VNi in P4/mmm, (110) surface, 5.3 Å film; DFT-HSE06; density of states N(E) averaged over approximately E$_F$ ± 0.2 eV: 0.754 states/eV per atom
HfSnZr in #189; HISS; density of states N(E) averaged over approximately E$_F$ ± 0.2 eV: 0.375 states/eV per atom
Cu$_2$NiSc$_3$ in #65, (0 1 0) facet, film 20.2 angstroms in thickness; DFT-PBEsol; density of states N(E) averaged over approximately E$_F$ ± 0.2 eV: 0.797 states/eV per atom
Ta3In in P4/mmm, (110) surface, 4.8 Å film; BLYP (remark: doubtful); density of states N(E) averaged over approximately E$_F$ ± 0.2 eV: 1.188 states/eV per atom